DFT results

Calculations on HfZr2N3 (P-3m1) with vdW-DF-cx (remark: doubtful: it includes the strain energy of another functional's geometry) yield a ΔEf of -2.20 eV per atom.
Calculations on ordered Si0.75Ge0.25O2 (Pmmm) with GGA-PBEsol yield a mean atomic volume of 8.3 Å³ per atom.
With PET-OMat-S (machine-learned potential), we obtain for Fe4CoNi5 (P4/mmm) a ΔEf of -0.05 eV per atom.
With GGA-PBEsol, we obtain for BaTaO3 (Pm-3m) (+3% biaxial strain in the (111) plane) an average DOS within approximately ±0.2 eV of the Fermi level of 0.254 states/eV per atom.